## aqueous [Cd(C2H4NO2)(H2O)4]⁺, octahedral, singlet, ligand bound by 1 amine N and 1 carboxyl O; ligand, in any protonation state: glycinate
B3LYP-D4/C-PCM with 12 explicit outer waters results
mean bond length from Cd to the ligand's amine N: 2.297 Å
mean bond length from Cd to the ligand's carboxyl O: 2.377 Å
mean bond length from Cd to water: 2.366 Å
number of hydrogen bonds donated to the outer waters: 9
number of hydrogen bonds accepted from the outer waters: 6

## [Cd(NH2OH)2(H2O)5]²⁺ dissolved in water, pentagonal bipyramidal, singlet, ligand bound by 1 O on N and 1 amine N, protonated at O on N and amine N; ligand, in any protonation state: hydroxylamine
B3LYP-D4/C-PCM with 12 explicit outer waters results
mean bond length from Cd to the ligand's amine N: 2.366 Å
mean bond length from Cd to the ligand's O on N: 2.438 Å
mean bond length from Cd to water: 2.450 Å
number of hydrogen bonds donated to the outer waters: 12
number of hydrogen bonds accepted from the outer waters: 4